{"compound": "Sr2Rh5Zn5", "space_group": "Pmmm, #47", "system": "neutral rhodium monovacancy (next to 3 Rh and 5 Zn), supercell size: 24 atoms, reference: pure elements", "method": "MACE-MPA-0 (machine-learned potential)", "formation enthalpy [eV]": 1.22}
{"compound": "Hf2ZrIrAu2Al3", "space_group": "Amm2, #38", "system": "neutral hafnium-on-aluminum antisite defect (site 2 of 2), supercell size: 36 atoms, reference: pure elements", "method": "r2SCAN+SOC", "remark": "doubtful: it includes the strain energy of another functional's geometry", "formation enthalpy [eV]": 1.19}
{"compound": "WMo11", "space_group": "Immm, #71", "system": "neutral tungsten-on-molybdenum antisite defect (site 2 of 5), 24-atom cell, Mo-rich growth conditions", "method": "DFT-HSE06", "remark": "doubtful: it includes the strain energy of another functional's geometry", "formation enthalpy [eV]": -0.07}
{"compound": "Ta2PtAl3", "space_group": "R-3m, #166", "system": "neutral platinum-on-aluminum antisite defect, supercell size: 24 atoms, reference: pure elements", "method": "GAM", "remark": "doubtful: it includes the strain energy of another functional's geometry", "formation enthalpy [eV]": 0.43}